## AgTa36Si17C18 (P-6m2)
r2SCAN results
average volume per atom: 13.8 Å³/atom

## lanthanum yttrium oxide LaY2O4 (Cmcm), (130)-oriented surface
r2SCAN results
surface formation energy: 0.86 J/m^2

## lithium nickel fluoride LiNiF6 (R-3), (11-26)-oriented surface
r2SCAN+U+rVV10 results
work function φ: 9.13 eV

## cesium lead tungsten oxide Cs2PbW3O12 (R32)
r2SCAN results
rigidity modulus: 51 GPa
modulus of elasticity in tension: 128 GPa

## La4Os intermetallic (I41/amd)
LDA results
rigidity modulus: 16 GPa
modulus of elasticity in tension: 42 GPa

## Ca2NBr (0001) (R-3m)
r2SCAN results
remark: may be polar
surface formation energy: 1.43 J/m^2

## OsIr intermetallic (R-3m)
r2SCAN results
density: 22.51 g/cm^3
E_compound − E_competing phases: 65 meV atom⁻¹
cohesive energy: 7.57 eV/atom
total DOS at the Fermi energy: 0.66 per eV per atom

## Sr2NiPdB2N2 (P-4m2)
r2SCAN results
surface energy of the most stable facet and termination: 0.59 J/m^2
work function Φ for the most stable facet and termination: 1.36 eV

## Mn3O8Te2 (C2/c)
r2SCAN+U+rVV10 results
heat of formation: -1.61 eV/atom

## AsP6 (P2)
HSE06 results
calculated minimum direct band gap: 2.11 eV
calculated band gap in the presence of spin-orbit coupling: 2.02 eV

## calcium cadmium sulfide CaCd3S4 (Pm-3m), hydrogen interstitial defect
r2SCAN, against HSE06's band edges results
E_f(H_i⁺) at the VBM referenced to H2(g): 0.24 eV

## SrZnGe (P63/mmc)
r2SCAN results
mean energy for a set of vacant lattice sites: 1.80 eV

## RhZr2Te6 (C2/m), neutral Zr vacancy, Zr-rich
r2SCAN results
energy of formation: 4.63 eV

## RuSn2SrBa3O10 (Cmmm)
r2SCAN results
bulk elastic modulus: 142 GPa

## alpha-SnS (Pnma)
HSE06 with spin-orbit coupling results
difference between the direct and fundamental band gaps (HSE06+SOC): 0.30 eV
HSE06 band gap reduction due to spin-orbit coupling: 0.02 eV

## VCr2FeMgLiO8 (C2/m)
r2SCAN results
remark: the magnetic order is undecided
largest local moment: 3.88 μB
magnetization: 0.00 T

## FeCu2Al2 intermetallic (I4/mmm)
r2SCAN results
heat of formation: -0.22 eV/atom

## Ti2Ir2PtZn intermetallic (Cmmm)
r2SCAN results
average volume per atom: 14.7 Å³/atom

## CdAl intermetallic (P63/mmc), face: (0 0 1)
r2SCAN, with faces that a learned potential relaxed and DFT didn't results
E_f (5 nm NP, from slabs relaxed by MLIP, not DFT): 0.181 eV/atom

## SnBe2SiP4 (I-4)
r2SCAN+rVV10 results
calculated E_gap: 1.14 eV

## silver copper niobium telluride AgCu2NbTe4 (P-42m), (001)-oriented surface
r2SCAN+rVV10 results
valence band maximum below the vacuum level: 4.46 eV

## Cr2B9P13 (Amm2)
r2SCAN results
largest local moment: 1.88 μB
magnetization: 0.00 T
energy gain of the FM state over the most stable alternative spin configuration: -79 meV per magnetic atom

## Ca2TaSbO7 (C2/m)
r2SCAN results
rigidity modulus: 107 GPa
modulus of elasticity in tension: 265 GPa

## magnesium zinc beryllium sulfide MgZn2Be3S6 (Pna21), (100)-oriented surface
r2SCAN results
valence band maximum below the vacuum level: 6.64 eV